Simulation summary

Within HSE, CaCdF₄ [R-3m] is found to have a theoretical bandgap energy of 6.11 eV.
Within HSE, RbBa₂Nb₃O₁₀ [P1] is found to have a theoretical bandgap energy of 3.54 eV.